According to binary-encounter-Bethe (BEB) theory on Hartree-Fock orbitals with an ωB97M-V threshold, gaseous Ir(NH2)2 (name: diamidoiridium) (remark: not checked against measurements; Hartree-Fock's electronic state may differ from DFT's) has a total EI cross section (70 eV) of 11.5 Å², a total EI cross section (100 eV) of 11.2 Å², a total EI cross section (200 eV) of 9.06 Å², a total EI cross section (500 eV) of 5.41 Å² and a total EI cross section (1000 eV) of 3.30 Å².
According to PBEsol on HSE06 geometries, an O interstitial (Oᵢ) in bixbyite In₂O₃ (charge +1, spin 1/2, about C1 symmetry, nucleus: O with 1 O at 1.32 Å and 2 In at 2.20 to 2.27 Å, 1.32 Å from the atom with the most spin) has a ¹⁷O isotropic hyperfine coupling constant of -15.3 MHz, an anisotropic part b of the ¹⁷O hyperfine interaction (A∥ = a_iso + 2b) of -60.9 MHz, an electric quadrupole interaction constant eQV_zz/h of O-17 of -13.8 MHz and an integrated spin magnetization in the atom's Voronoi volume of 0.356 electrons.
According to B3LYP-D4/C-PCM, the third intermediate in the aqueous cleavage of the Si-N bond of Si(NHSiH3)2(OH)-NHSiH3 (a cluster model of silicon nitride) by H3PO4 with H3O⁺ (3 further explicit waters, etchant at 1 mol/L, its parts already together, associative path; at this point: adduct) has a silicon–nitrogen separation along the bond to the leaving group of 1.952 Å.
At the HSE06 (relaxed in HSE06) level, amorphous indium gallium oxide (1:2 In:Ga) with one O replaced by N (O site originally coordinated by two Ga at 1.81 and 1.86 Å and one In at 2.06 Å) (remark: a learned potential made the glass; not checked against measurements, and a related check on crystals missed; the RPA puts such levels lower in energy; one site in one model) shows a (−/+) defect level below the bottom of the conduction band of 0.98 eV.